formula, space group, system, method, remark, result
InGaZnO4, P2/m, "Y on Ga's site, Ga and Zn ordered in rows, charge 0, atom: Ga with 5 O at 1.86 to 2.20 Å, 4.6 Å from the defect", r²SCAN ΔSCF, "such values missed their lab check, which had only other elements", ΔBE(Ga 2p) vs. defect-free bulk -0.09 eV; Ga 2p initial-state CLS vs. defect-free bulk -0.09 eV; core-hole screening component of the gallium 2p XPS chemical shift vs. the defect-free crystal 0.00 eV
amorphous In-Ga-Zn-O (In:Ga:Zn = 4:2:3), -, "Ga atom (neighbours O at 1.81, 1.81 and 1.97 Å; H at 1.58 Å; nearest metal In at 2.91 Å; 1.58 Å from the defect) at an O vacancy holding one H (charge +1; as H on metal; the missing O was bonded to 1 In, 1 Ga and 1 Zn; nearest metals Ga at 2.0 Å, Zn at 2.0 Å, In at 2.2 Å, In at 3.2 Å and In at 3.3 Å)", LAK ΔSCF on r²SCAN geometries, "not checked against measurements; a learned potential made the glass; includes a lasting rearrangement of the glass; without the cell's charged background, about 0.2 eV higher per unit of positive charge", ΔBE(Ga 2p) relative to the Ga mean in the defect-free film 0.36 eV